Relaxed structures from a DFT study of interstitial N at the C core of the Frank partial of vacancy type in SiC (P63mc)

They can include metastable forms and reference structures, such as a clean host or a free molecule. Learned potentials proposed many of the starting structures, and made any amorphous part.

The defect in the dipole's cell (C360NSi360, charge +1), relaxed in r2SCAN:
721
Lattice="15.9459 -19.0004 0.0069 16.0182 19.0004 0.1043 0 0 12.3107" pbc="T T T"
C 15.937 -9.072 0.032
Si 19.475 -8.434 0.049
C 14.201 -6.487 0.048
C 21.254 -8.995 0.053
C 19.485 -6.546 0.07
Si 15.989 -5.932 0.065
Si 21.24 -5.866 0.073
C 16.041 -4.06 0.098
C 21.259 -4 0.092
C 10.734 -3.715 0.052
Si 17.808 -3.44 0.105
Si 12.58 -3.349 0.085
C 17.891 -1.567 0.142
C 12.785 -1.516 0.134
Si 11.113 -0.912 0.133
Si 16.157 -0.94 0.147
Si 21.368 -0.914 0.147
C 9.041 2.869 0.118
C 14.304 3.405 0.148
Si 10.757 3.781 0.138
Si 21.254 3.992 0.144
Si 16.046 4.058 0.143
C 10.697 5.615 0.107
Si 7.111 5.754 0.063
C 16.014 5.928 0.118
C 21.278 5.853 0.107
Si 12.468 6.383 0.111
Si 17.776 6.572 0.113
C 7.127 7.656 0.062
C 12.471 8.254 0.093
C 17.769 8.462 0.091
Si 10.661 8.683 0.083
Si 15.993 9.078 0.09
C 10.664 10.562 0.064
N 11.179 0.89 0.184
C 16.14 0.926 0.18
Si 14.416 1.55 0.184
Si 19.549 1.551 0.215
C 19.497 3.422 0.15
C 21.282 0.916 0.299
Si 9.407 1.092 0.275
Si 6.37 0.333 1.324
C 25.26 0.462 1.347
Si 4.452 -2.305 1.446
C 4.486 -0.346 1.382
Si 0.78 0.324 1.439
C 16.777 -16.752 1.481
C 18.615 -14.198 1.529
C 13.232 -14.035 1.506
Si 15.03 -13.487 1.52
C 15.042 -11.568 1.547
C 9.732 -11.094 1.523
Si 13.287 -10.821 1.54
C 7.947 -8.382 1.509
Si 11.517 -8.146 1.543
C 6.168 -5.668 1.491
Si 7.973 -5.215 1.485
C 8.012 -3.282 1.457
C 2.623 -2.901 1.46
Si 24.235 -1.104 1.539
C 30.887 -0.306 1.546
Si 27.186 0.532 1.483
C 6.313 2.347 1.492
Si 2.656 2.879 1.484
Si 20.4 -13.511 1.554
C 20.4 -11.584 1.577
Si 18.606 -10.994 1.565
C 18.6 -9.095 1.582
C 13.268 -8.928 1.557
C 23.926 -8.748 1.601
Si 16.832 -8.457 1.578
Si 22.119 -8.305 1.596
C 16.849 -6.567 1.602
C 22.12 -6.438 1.609
C 11.525 -6.261 1.56
Si 18.616 -5.938 1.612
Si 13.346 -5.834 1.59
Si 23.868 -5.712 1.6
C 18.654 -4.065 1.638
C 13.409 -3.98 1.631
C 23.848 -3.892 1.597
Si 15.199 -3.423 1.643
Si 20.405 -3.405 1.639
Si 9.854 -3.042 1.591
Si 25.501 -2.978 1.593
C 29.108 -2.934 1.571
C 27.365 2.523 1.567
Si 29.186 3.028 1.582
Si 8.036 3.316 1.635
Si 23.88 3.803 1.578
C 8.029 5.22 1.608
C 23.934 5.65 1.592
Si 25.755 6.006 1.606
Si 9.776 6.105 1.64
Si 20.418 6.51 1.643
C 9.798 7.982 1.623
Si 7.981 8.377 1.604
C 15.124 8.419 1.632
C 20.418 8.392 1.624
Si 23.996 8.726 1.614
Si 13.332 8.944 1.629
Si 18.656 9.075 1.626
C 13.32 10.84 1.608
C 18.639 10.972 1.608
Si 11.511 11.298 1.602
Si 22.204 11.417 1.61
Si 16.857 11.632 1.607
C 11.496 13.212 1.59
C 16.837 13.554 1.588
Si 13.216 14.087 1.583
Si 18.633 14.172 1.587
Si 14.967 16.754 1.562
C 15.301 -1.557 1.687
C 20.501 -1.544 1.68
C 10.148 -1.222 1.651
Si 13.581 -0.93 1.71
Si 18.746 -0.938 1.687
C 9.168 -0.113 1.663
C 13.562 0.915 1.723
C 18.704 0.927 1.743
Si 16.972 1.562 1.72
C 11.676 3.295 1.675
C 16.902 3.437 1.686
C 22.095 3.361 1.688
Si 13.421 3.986 1.68
Si 18.649 4.056 1.685
C 13.372 5.834 1.654
C 18.644 5.931 1.655
Si 15.13 6.535 1.653
Si 11.844 1.497 1.78
Si 22.174 1.516 1.877
C 8.027 0.119 2.389
Si 24.482 1.277 2.833
C 6.974 -0.693 2.919
Si 3.537 0.302 2.949
C 14.037 -16.691 3.013
Si 15.868 -16.097 3.025
Si 12.382 -13.296 3.05
Si 8.848 -7.849 3.049
C 8.835 -5.947 3.036
Si 5.283 -4.977 3.025
C 5.293 -3.063 2.999
Si 7.112 -2.597 2.99
C 1.7 -0.328 2.973
C 28.057 -0.27 3.045
C 3.574 2.237 3.019
Si 5.381 2.926 3.043
C 15.912 -14.172 3.055
Si 17.71 -13.555 3.071
C 17.717 -11.635 3.098
C 12.384 -11.381 3.075
Si 15.942 -10.969 3.091
Si 21.263 -10.883 3.124
Si 10.638 -10.567 3.065
C 15.937 -9.073 3.11
C 21.254 -8.997 3.131
C 10.602 -8.674 3.075
Si 14.181 -8.366 3.103
Si 19.475 -8.435 3.127
Si 24.799 -8.042 3.141
C 14.201 -6.487 3.127
C 19.485 -6.547 3.148
C 24.802 -6.172 3.138
Si 15.989 -5.932 3.144
Si 10.664 -5.576 3.101
Si 26.522 -5.27 3.135
C 10.715 -3.706 3.146
Si 22.997 -3.317 3.135
C 26.495 -3.341 3.129
Si 28.157 -2.334 3.104
C 23.163 -1.421 3.109
Si 29.955 0.356 3.082
C 24.699 3.096 3.096
Si 26.544 3.327 3.116
C 5.377 4.882 3.089
C 26.602 5.25 3.14
Si 7.112 5.749 3.142
Si 23.077 6.332 3.142
C 7.128 7.654 3.14
C 10.664 10.561 3.142
C 21.302 10.846 3.149
C 15.973 10.978 3.149
Si 14.174 11.551 3.144
Si 19.529 11.575 3.148
C 14.144 13.491 3.126
C 19.507 13.484 3.13
Si 15.923 14.185 3.124
C 15.895 16.114 3.105
Si 17.715 16.746 3.099
Si 21.24 -5.866 3.151
C 16.04 -4.06 3.177
C 21.259 -4 3.17
Si 17.805 -3.439 3.183
Si 12.558 -3.341 3.177
C 17.886 -1.565 3.221
C 12.705 -1.512 3.247
Si 16.15 -0.938 3.229
Si 21.369 -0.913 3.225
C 9.002 2.932 3.201
C 14.295 3.405 3.223
C 19.497 3.422 3.228
Si 10.738 3.765 3.22
Si 21.253 3.992 3.222
Si 16.039 4.056 3.22
C 10.699 5.611 3.182
C 16.012 5.927 3.195
C 21.278 5.853 3.184
Si 12.464 6.38 3.19
Si 17.774 6.571 3.191
C 23.078 8.207 3.151
C 12.471 8.253 3.17
C 17.769 8.461 3.169
Si 10.662 8.682 3.161
Si 21.322 8.956 3.159
Si 15.993 9.077 3.168
Si 10.997 -0.877 3.292
C 10.989 0.911 3.316
C 16.126 0.928 3.253
Si 14.393 1.548 3.266
Si 19.549 1.552 3.292
C 21.283 0.916 3.377
Si 9.146 1.124 3.491
Si 6.19 0.194 4.41
C 25.261 0.462 4.425
C 7.987 -3.351 4.533
C 2.601 -2.917 4.542
Si 4.417 -2.334 4.528
C 4.395 -0.38 4.497
Si 0.773 0.322 4.522
C 16.774 -16.754 4.56
C 18.614 -14.199 4.607
C 13.232 -14.036 4.584
Si 15.03 -13.487 4.597
Si 20.4 -13.511 4.634
C 15.042 -11.569 4.624
C 9.732 -11.096 4.6
Si 18.606 -10.995 4.643
Si 13.286 -10.822 4.618
C 13.267 -8.928 4.634
C 7.945 -8.386 4.588
Si 11.516 -8.147 4.621
C 11.523 -6.263 4.638
C 6.156 -5.686 4.569
Si 7.964 -5.246 4.568
C 29.106 -2.936 4.649
Si 24.236 -1.104 4.616
C 30.883 -0.308 4.626
Si 27.186 0.532 4.561
C 6.323 2.277 4.568
C 27.365 2.522 4.645
Si 2.653 2.878 4.564
Si 14.965 16.752 4.641
C 20.401 -11.584 4.656
C 18.6 -9.096 4.66
C 23.926 -8.75 4.679
Si 16.832 -8.457 4.655
Si 22.12 -8.306 4.674
C 16.849 -6.568 4.679
C 22.121 -6.439 4.687
Si 18.616 -5.938 4.689
Si 13.345 -5.835 4.668
Si 23.869 -5.712 4.678
C 18.655 -4.065 4.715
C 13.405 -3.983 4.709
C 23.849 -3.892 4.675
Si 15.192 -3.421 4.72
Si 20.405 -3.405 4.716
Si 9.804 -3.022 4.686
Si 25.501 -2.978 4.67
Si 29.185 3.027 4.66
Si 8.022 3.324 4.719
Si 23.88 3.803 4.656
C 8.021 5.227 4.699
C 23.934 5.65 4.669
C 13.374 5.838 4.732
C 18.643 5.931 4.733
Si 25.755 6.006 4.683
Si 9.777 6.099 4.718
Si 15.129 6.536 4.731
Si 20.418 6.509 4.721
C 9.798 7.979 4.702
Si 7.982 8.374 4.683
C 15.125 8.42 4.711
C 20.418 8.391 4.703
Si 23.995 8.724 4.692
Si 13.332 8.942 4.707
Si 18.655 9.074 4.706
C 13.319 10.839 4.686
C 18.638 10.969 4.692
Si 11.511 11.297 4.68
Si 22.198 11.408 4.69
Si 16.854 11.628 4.686
C 11.495 13.211 4.668
C 16.831 13.548 4.669
Si 13.215 14.086 4.662
Si 18.624 14.16 4.665
C 15.287 -1.555 4.762
C 20.501 -1.544 4.757
C 9.93 -1.18 4.838
Si 13.562 -0.92 4.786
Si 18.745 -0.938 4.763
C 13.558 0.923 4.803
C 18.701 0.927 4.818
Si 11.816 1.502 4.846
Si 16.966 1.562 4.793
C 11.68 3.316 4.762
C 16.899 3.437 4.761
C 22.095 3.361 4.765
Si 13.414 3.989 4.76
Si 18.647 4.056 4.761
Si 22.174 1.516 4.954
C 8.748 -0.067 5.131
C 7.27 -0.551 5.729
Si 24.482 1.277 5.91
Si 7.168 -2.516 6.014
Si 3.514 0.298 6.044
C 14.037 -16.691 6.092
Si 15.867 -16.097 6.104
C 15.911 -14.172 6.133
Si 17.709 -13.555 6.148
Si 12.382 -13.296 6.127
Si 10.638 -10.568 6.143
Si 8.848 -7.854 6.129
C 8.835 -5.956 6.115
Si 5.306 -4.955 6.1
C 5.335 -3.01 6.071
C 1.687 -0.329 6.063
C 28.056 -0.27 6.124
C 3.572 2.234 6.098
Si 5.389 2.911 6.118
C 17.717 -11.636 6.175
C 12.384 -11.382 6.152
Si 15.942 -10.969 6.168
Si 21.263 -10.882 6.202
C 15.937 -9.073 6.187
C 21.254 -8.996 6.208
C 10.602 -8.676 6.153
Si 14.181 -8.367 6.18
Si 19.475 -8.435 6.204
Si 24.799 -8.042 6.219
C 14.201 -6.488 6.203
C 19.486 -6.547 6.225
C 24.802 -6.172 6.216
Si 15.989 -5.932 6.22
Si 21.241 -5.867 6.228
Si 10.662 -5.575 6.176
Si 26.522 -5.27 6.214
C 21.26 -4.001 6.246
C 10.709 -3.706 6.218
Si 12.553 -3.34 6.249
Si 22.998 -3.317 6.213
C 26.495 -3.341 6.207
Si 28.157 -2.335 6.183
C 23.164 -1.421 6.186
Si 29.954 0.356 6.162
C 24.699 3.095 6.174
Si 26.544 3.327 6.194
C 5.378 4.873 6.165
C 26.601 5.25 6.218
Si 7.11 5.753 6.225
Si 23.077 6.332 6.22
C 7.126 7.656 6.222
C 23.078 8.206 6.23
C 12.47 8.251 6.248
C 17.769 8.461 6.249
Si 10.661 8.68 6.239
Si 21.322 8.955 6.239
Si 15.993 9.077 6.247
C 10.664 10.56 6.221
C 21.302 10.844 6.231
C 15.973 10.978 6.229
Si 14.174 11.551 6.222
Si 19.535 11.582 6.226
C 14.143 13.491 6.205
C 19.522 13.502 6.208
Si 15.922 14.184 6.204
C 15.892 16.113 6.186
Si 17.71 16.745 6.182
C 16.04 -4.061 6.251
Si 17.805 -3.439 6.259
C 17.885 -1.565 6.296
C 12.692 -1.512 6.319
Si 16.148 -0.937 6.301
Si 21.37 -0.913 6.301
C 16.129 0.929 6.329
Si 14.395 1.55 6.334
C 8.987 2.864 6.273
C 14.298 3.408 6.301
C 19.497 3.422 6.304
Si 10.734 3.746 6.294
Si 21.253 3.992 6.299
Si 16.039 4.057 6.297
C 10.691 5.601 6.263
C 16.013 5.928 6.273
C 21.278 5.853 6.262
Si 12.461 6.375 6.267
Si 17.774 6.571 6.269
Si 10.977 -0.875 6.354
C 11.041 0.915 6.418
Si 19.549 1.552 6.367
C 21.283 0.916 6.452
Si 9.219 1.022 6.549
Si 6.348 0.241 7.414
C 4.485 -0.354 7.532
C 25.26 0.462 7.503
C 16.776 -16.752 7.64
C 6.165 -5.674 7.645
Si 7.97 -5.226 7.635
C 7.999 -3.316 7.589
C 2.623 -2.902 7.617
Si 4.45 -2.306 7.598
Si 0.772 0.323 7.604
Si 27.185 0.532 7.639
C 6.346 2.29 7.648
Si 2.655 2.88 7.642
C 18.614 -14.198 7.685
C 13.232 -14.036 7.662
Si 15.029 -13.487 7.675
Si 20.401 -13.515 7.709
C 15.041 -11.568 7.702
C 20.401 -11.587 7.732
C 9.731 -11.096 7.678
Si 18.607 -10.995 7.721
Si 13.286 -10.822 7.695
C 18.6 -9.096 7.737
C 13.267 -8.928 7.712
Si 16.833 -8.458 7.732
C 7.946 -8.385 7.667
Si 11.516 -8.147 7.698
C 11.524 -6.262 7.714
Si 13.346 -5.835 7.743
Si 25.501 -2.978 7.748
C 29.106 -2.935 7.728
Si 24.235 -1.104 7.694
C 30.882 -0.306 7.708
C 27.364 2.523 7.723
Si 29.185 3.028 7.738
Si 23.88 3.803 7.734
C 23.934 5.65 7.747
C 11.496 13.211 7.746
C 16.839 13.555 7.746
Si 13.215 14.087 7.74
Si 18.635 14.173 7.743
Si 14.965 16.754 7.721
C 23.927 -8.749 7.757
Si 22.12 -8.306 7.752
C 16.85 -6.569 7.755
C 22.121 -6.438 7.765
Si 18.617 -5.939 7.766
Si 23.868 -5.712 7.756
C 18.656 -4.065 7.791
C 13.407 -3.984 7.781
C 23.848 -3.892 7.753
Si 15.195 -3.421 7.793
Si 20.406 -3.405 7.793
Si 9.819 -3.015 7.761
C 15.291 -1.555 7.835
C 20.504 -1.545 7.832
Si 13.567 -0.919 7.849
Si 18.749 -0.938 7.836
Si 8.033 3.31 7.784
C 11.686 3.319 7.843
C 16.902 3.438 7.838
C 22.095 3.361 7.843
Si 13.418 3.992 7.835
Si 18.649 4.057 7.839
C 8.029 5.217 7.774
C 13.375 5.84 7.81
C 18.644 5.932 7.811
Si 25.755 6.006 7.761
Si 9.778 6.096 7.795
Si 15.131 6.537 7.808
Si 20.419 6.51 7.8
C 9.799 7.977 7.781
Si 7.982 8.374 7.761
C 15.125 8.421 7.789
C 20.419 8.392 7.782
Si 23.995 8.725 7.771
Si 13.331 8.941 7.784
Si 18.657 9.078 7.784
C 13.319 10.839 7.765
C 18.641 10.976 7.769
Si 11.511 11.297 7.758
Si 22.202 11.415 7.766
Si 16.857 11.633 7.764
C 9.957 -1.179 7.931
C 13.58 0.924 7.884
C 18.706 0.927 7.893
Si 11.844 1.508 7.924
Si 16.973 1.563 7.866
Si 22.173 1.516 8.032
C 8.777 -0.072 8.199
C 7.293 -0.549 8.79
Si 24.481 1.277 8.988
C 5.349 -2.997 9.146
Si 7.183 -2.503 9.082
C 1.717 -0.322 9.13
Si 3.566 0.309 9.103
C 14.036 -16.69 9.169
Si 15.867 -16.096 9.181
C 15.91 -14.17 9.21
Si 17.708 -13.553 9.225
Si 12.381 -13.295 9.205
C 12.384 -11.381 9.23
Si 15.942 -10.969 9.246
Si 10.638 -10.567 9.22
C 10.602 -8.674 9.23
Si 8.849 -7.846 9.205
C 8.837 -5.942 9.189
Si 5.314 -4.944 9.177
C 28.056 -0.269 9.202
Si 29.953 0.357 9.24
C 3.586 2.241 9.173
Si 5.4 2.916 9.195
C 5.381 4.876 9.241
C 17.716 -11.635 9.253
Si 21.263 -10.883 9.278
C 15.938 -9.073 9.265
C 21.255 -8.996 9.285
Si 14.182 -8.368 9.256
Si 19.475 -8.435 9.282
Si 24.799 -8.041 9.296
C 14.203 -6.489 9.279
C 19.485 -6.547 9.302
C 24.802 -6.171 9.294
Si 15.99 -5.933 9.296
Si 21.24 -5.866 9.306
Si 10.667 -5.572 9.252
Si 26.522 -5.269 9.291
C 16.044 -4.062 9.325
C 21.259 -4 9.324
C 10.721 -3.703 9.296
Si 17.809 -3.44 9.334
Si 12.564 -3.342 9.322
Si 22.997 -3.317 9.29
C 26.494 -3.34 9.285
Si 28.157 -2.334 9.261
C 23.163 -1.421 9.264
C 8.998 2.862 9.347
C 24.698 3.095 9.252
Si 26.544 3.327 9.272
C 26.601 5.25 9.296
C 10.694 5.599 9.344
Si 7.114 5.747 9.3
C 21.278 5.853 9.34
Si 23.077 6.333 9.298
Si 12.463 6.376 9.343
Si 17.776 6.573 9.346
C 7.128 7.652 9.299
C 23.078 8.208 9.308
C 12.47 8.251 9.327
C 17.77 8.464 9.326
Si 10.661 8.682 9.316
Si 21.323 8.959 9.317
Si 15.994 9.079 9.324
C 10.664 10.561 9.298
C 21.305 10.851 9.308
C 15.975 10.981 9.306
Si 14.175 11.553 9.299
Si 19.539 11.589 9.304
C 14.147 13.493 9.282
C 19.53 13.51 9.286
Si 15.928 14.189 9.281
C 15.902 16.118 9.262
Si 17.725 16.752 9.257
C 17.895 -1.567 9.369
C 12.716 -1.513 9.393
Si 11.009 -0.875 9.422
Si 16.163 -0.938 9.369
Si 21.369 -0.914 9.379
C 16.146 0.928 9.405
Si 14.421 1.553 9.402
Si 19.548 1.551 9.445
C 14.303 3.409 9.378
C 19.497 3.422 9.382
Si 10.74 3.746 9.369
Si 21.253 3.992 9.377
Si 16.044 4.059 9.374
C 16.015 5.93 9.35
C 11.068 0.916 9.501
C 21.282 0.916 9.531
Si 9.245 1.029 9.603
Si 6.362 0.249 10.502
C 4.504 -0.349 10.611
C 25.26 0.463 10.58
C 16.778 -16.75 10.714
C 13.232 -14.035 10.74
C 7.947 -8.379 10.744
C 6.171 -5.663 10.723
Si 7.976 -5.213 10.713
C 8.013 -3.295 10.67
C 2.632 -2.897 10.694
Si 4.462 -2.299 10.676
Si 0.785 0.326 10.675
Si 27.184 0.533 10.717
C 6.355 2.301 10.731
Si 2.657 2.881 10.715
C 18.614 -14.197 10.76
Si 15.03 -13.486 10.753
Si 20.399 -13.508 10.783
C 15.042 -11.568 10.78
C 20.399 -11.583 10.808
C 9.732 -11.094 10.756
Si 18.605 -10.993 10.797
Si 13.287 -10.822 10.773
C 18.599 -9.095 10.815
C 13.269 -8.928 10.789
C 23.926 -8.748 10.834
Si 16.832 -8.457 10.81
Si 22.119 -8.305 10.829
Si 11.518 -8.149 10.774
C 16.849 -6.567 10.834
C 22.12 -6.438 10.842
C 11.528 -6.266 10.788
Si 18.616 -5.938 10.844
Si 13.35 -5.838 10.819
Si 23.868 -5.712 10.833
C 23.848 -3.892 10.83
Si 9.836 -3.012 10.836
Si 25.5 -2.978 10.826
C 29.109 -2.933 10.804
Si 24.234 -1.103 10.772
C 30.89 -0.305 10.781
C 27.364 2.523 10.801
Si 29.185 3.028 10.816
Si 23.88 3.803 10.811
C 23.934 5.65 10.825
Si 25.755 6.007 10.839
Si 7.981 8.377 10.837
Si 23.996 8.728 10.848
C 13.32 10.84 10.841
C 18.643 10.978 10.846
Si 11.511 11.298 10.835
Si 22.205 11.422 10.844
Si 16.859 11.635 10.841
C 11.496 13.212 10.823
C 16.843 13.557 10.823
Si 13.217 14.088 10.817
Si 18.64 14.177 10.821
Si 14.969 16.756 10.797
C 18.655 -4.065 10.87
C 13.416 -3.986 10.855
Si 15.205 -3.425 10.868
Si 20.406 -3.405 10.871
C 15.323 -1.56 10.904
C 20.502 -1.545 10.912
Si 13.614 -0.926 10.905
Si 18.747 -0.939 10.917
Si 16.974 1.562 10.949
Si 8.043 3.311 10.855
C 11.694 3.31 10.931
C 16.902 3.437 10.917
C 22.095 3.361 10.92
Si 13.432 3.996 10.915
Si 18.65 4.056 10.917
C 8.032 5.214 10.853
C 13.377 5.84 10.888
C 18.644 5.931 10.888
Si 9.777 6.102 10.87
Si 15.133 6.538 10.885
Si 20.419 6.511 10.877
C 9.798 7.98 10.857
C 15.125 8.422 10.866
C 20.419 8.393 10.859
Si 13.332 8.943 10.861
Si 18.657 9.079 10.861
C 10.003 -1.166 11.003
C 13.613 0.919 10.956
C 18.706 0.926 10.975
Si 11.913 1.518 10.956
Si 22.173 1.516 11.11
C 8.832 -0.054 11.257
C 7.327 -0.518 11.889
Si 24.481 1.277 12.066
C 14.038 -16.69 12.246
C 5.358 -2.987 12.226
Si 7.194 -2.482 12.173
C 1.716 -0.322 12.204
Si 3.565 0.311 12.18
C 3.58 2.244 12.245
Si 15.869 -16.096 12.257
C 15.912 -14.171 12.288
Si 17.71 -13.554 12.303
Si 12.382 -13.295 12.283
C 17.717 -11.635 12.33
C 12.384 -11.38 12.308
Si 15.942 -10.969 12.324
Si 10.638 -10.566 12.298
C 10.602 -8.672 12.308
Si 14.181 -8.367 12.335
Si 8.849 -7.843 12.283
C 8.839 -5.936 12.268
Si 10.673 -5.58 12.325
Si 5.318 -4.938 12.256
Si 28.157 -2.333 12.337
C 23.162 -1.421 12.342
C 28.058 -0.269 12.278
Si 29.956 0.357 12.315
Si 5.383 2.936 12.268
C 24.699 3.096 12.329
Si 26.544 3.327 12.349
C 5.377 4.889 12.313
C 15.901 16.118 12.338
Si 17.725 16.753 12.333
Si 21.262 -10.882 12.355
Si 24.799 -8.041 12.374
C 24.802 -6.171 12.371
Si 26.522 -5.269 12.368
Si 22.997 -3.317 12.368
C 26.495 -3.34 12.362
C 26.601 5.251 12.374
Si 23.077 6.333 12.375
C 23.078 8.208 12.384
Si 21.323 8.959 12.393
C 21.306 10.851 12.384
C 15.974 10.98 12.382
Si 14.175 11.553 12.376
Si 19.54 11.589 12.381
C 14.146 13.493 12.359
C 19.533 13.512 12.364
Si 15.927 14.189 12.357
